First-principles data

According to r2SCAN, largely disordered NiTi on amorphous ZrO2 with 2 O/nm² between them (remark: a learned potential made the glass; this method failed its lab check) has an effective work function of 3.749 eV. At the r2SCAN+rVV10 with HSE06 band edges level, P63/mmc NiSb(0001) on I41/amd HfSiO4(100) (remark: this method failed a lab check: a barrier's change between two metals on one substrate) shows an electron barrier of 2.39 eV and a hole barrier of 4.90 eV. At the r2SCAN+rVV10 level, P$\bar{4}$m2 InGaSb$_{2}$(100) [zincblende (110)] on an I$\bar{4}$2d copper aluminum diselenide (110) substrate shows a work of separation of 0.46 J/m², a shortest distance across of 2.55 Å and an interface dipole of -0.40 eV. At the r2SCAN+rVV10 level, Fd-3m TiW(110) [bcc (110)] on F-43m ZnS(110) (remark: this method failed a lab check: work of separation) shows a work of separation of 2.52 J/m². According to HSE06, Se replacing As at the interface between In$_{0.25}$Ga$_{0.75}$As and the GaAs(001) substrate (1.56×10¹⁴ per cm²) has an energy relative to the main interface site (in place of As, in the interior of GaAs) of 0.11 eV, an energy relative to the main interface site (in place of As, in the second atomic layer of GaAs) of 0.08 eV, an energy relative to the main interface site (in place of As, in the first atomic layer of In0.25Ga0.75As) of 0.00 eV and an energy relative to the main interface site (in place of As, in the interior of In0.25Ga0.75As) of -0.04 eV. According to r2SCAN+rVV10, I4/mcm CuAl2(110) on I4/mmm Ba2SnO4(001) (remark: this method failed a lab check: work of separation) has a work of separation of 1.24 J/m². According to r2SCAN+rVV10, Pm-3m TiRe(110) on Pn-3m Cu2O(110) has a shortest distance across of 2.01 Å and an interface dipole of 0.89 eV. According to r2SCAN+rVV10, Fd$\bar{3}$m germanium(100) on a Fm$\bar{3}$m SnF$_{3}$(100) substrate has a work of separation of 0.49 J/m², a shortest distance across of 1.98 Å and an interface dipole of -0.52 eV.